First-principles data

formula & symmetry & functional & result \\
\hline
Sc2TiNi3 & P63/mmc & PBEsol & volume per atom 14.4 A^3/atom \\
CdGaNO & #29 & PBEsol & average electron effective mass 0.11 m₀ \\